Calculated properties

At the HSE06 with spin–orbit coupling level, In0.5Ga0.5P/Ge on GaAs(110) (remark: this method failed a lab check: barrier for electrons) shows a CBO (second layer relative to the first layer) of -0.235 eV.
According to r²SCAN+rVV10, Pnma YCrO3(001) on Pm-3m SrTiO3(110) has a work of separation (WoS) of 3.30 J/m2, a shortest interatomic distance across the interface of 1.90 Å and an interfacial dipole energy of -0.166 eV.
At the r²SCAN+rVV10 with HSE06 band edges level, a cubic YMg(110)/cubic La2Hf2O7(110) stack (remark: this method failed a lab check: a barrier's change between two metals on one substrate) shows an Ec − EF at the interface of 1.34 eV and an EF − Ev at the interface of 4.57 eV.
According to r²SCAN+rVV10 with HSE06 band edges, MoSSe on MoSeTe has a CBO (top layer relative to the bottom layer) of -0.200 eV.
At the r²SCAN with HSE06 band edges level, Lu on Cd2SeTe(110) (remark: this method failed a lab check: a barrier's change between two contacts on one III–V crystal; this method failed a lab check: a barrier's change between two nitrides or other such compounds on Si or Ge) shows an Ec − EF at the interface of -0.344 eV and an EF − Ev at the interface of 1.44 eV.
According to r²SCAN+rVV10, cubic VN(100) deposited on Heusler Co2MnGe(100) has a work of separation (WoS) of 4.79 J/m2, a shortest interatomic distance across the interface of 1.88 Å and a CPD of -0.407 eV.
At the r²SCAN+rVV10 with HSE06 band edges level, P42/mmc PtS(101) on Fd-3m Si(111) shows a VBO (film relative to the substrate) of -0.249 eV and a CBO (film relative to the substrate) of 0.202 eV.
According to r²SCAN+rVV10, Ag(111) bonded to In2O3(01−12) (corundum structure) (remark: this method failed a lab check: a work of adhesion's change between two substrates) has an interfacial cleavage energy of 1.29 J/m2, a work of adhesion (capped at twice the metal surface energy) of 1.29 J/m2 and an angle of contact of 87.7 degrees.